Computed values

According to HSE06, orthorhombic MgNiTiO9P2 (space group Pnma) has a calculated band gap of 4.54 eV.
According to HSE06, monoclinic ErDy2Rb3S6 (space group C2/m) (remark: 4f levels left out) has a calculated band gap of 3.20 eV.